Computed values

* RuTm₃ [Pnma]: r²SCAN n(Tm 5d) per atom summed over filled states 2.0, Tm 5d-band center vs. EF (occupied states) -1.80 eV, n(Ru 4d) per atom summed over filled states 7.6, Ru 4d-band center vs. EF (occupied states) -2.21 eV
* Zn₂Pd₄MgLa [R-3m]: r²SCAN n(Zn 3d) per atom summed over filled states 10, Zn 3d-band center vs. EF (occupied states) -7.34 eV